{"compound": "C dangling bond (backed by three C, a C on a Si site of the top layer) with added S near the interface of SiO2 on the polar faces of 4H-SiC (model 4)", "system": "1.1 Å from the SiO₂/4H-SiC(0001) Si-face interface (interface 1), on the 4H-SiC side", "method": "HISS", "remark": "one site in one model; a lower structure may be missing; its depth differs with its charge; the same calculation in HSE06 missed its lab check", "0/-1 trap level above the valence band edge of 4H-SiC [eV]": 2.62}